First-principles data

crystal	space group	system	functional	remark	result	expt.
GaInAl2O6	P-3m1, trigonal	-	MACE-MPA-0 (machine-learned potential)	-	bulk modulus 188 GPa	-
AlIn3P4	P-43m, cubic	-	DFT (PBEsol)	-	mean electron effective mass 0.11 electron masses	-
NaGdO2	I41/amd	+1% biaxial strain in the (001) plane	PET-OMat-S (machine-learned potential)	-	energy relative to the unstrained cell 1.730 meV/atom; mean in-plane stress, positive in tension 1.891 GPa	-
CaHoPd2	Fm-3m, cubic	-1.5% (001) biaxial strain	PET-OMat-S (machine-learned potential)	not the ground state	energy relative to the unstrained cell 3.515 meV/atom; mean in-plane stress, positive in tension -1.739 GPa	-
SnGeS4	P-421m, tetragonal	-	DFT (PBE)	-	volume 23 Å³ per atom	-
LuTe2	P4/nmm, tetragonal	-	r2SCAN meta-GGA	-	density 8.437 g/cm³; mean distance to the nearest neighbour 3.108 Å; lattice constant a 4.410 Å; lattice constant c 8.708 Å; mean distance from the Te site to its first shell of neighbours 3.189 Å	a = 4.222, c = 8.807 Å (Cu2Sb type)
RuAl2Co	Fm-3m, cubic	pressure: 10 GPa	DFT (PBEsol)	-	density of states within about 0.2 eV of the Fermi level 0.474 states/eV per atom; mean Fermi velocity 4.976 10⁵ m/s	-
YScAlN3	P3m1	-	r2SCAN meta-GGA	-	hole mass (harmonic mean over directions) 0.436 m_e; shear modulus (Hill average) 120.3 GPa; Young's modulus (Hill average) 301.8 GPa; elastic constant C11 374.0 GPa; elastic constant C12 137.6 GPa	-
NaTi2CAs	P4mm, tetragonal	uniaxial strain ∥ [100]: -3.6%, transverse dimensions constant	DFT (PBEsol)	-	energy relative to the unstrained cell 11.98 meV/atom; uniaxial stress, positive in tension -5.505 GPa	-
TiC	P63/mmc, hexagonal	-	DFT (PBEsol)	-	formation energy -0.3 eV per atom	TiC (NaCl type, Fm-3m): formation enthalpy -184.1 kJ/mol (298 K)
Si7C	P3m1, trigonal	-	PET-MAD-S 1.6 (machine-learned potential)	-	volume 18 Å³ per atom	-
anatase TiO2	-	-	mBJ	-	computed band gap 3.2 eV	band gap 3.2 eV (anatase, bulk)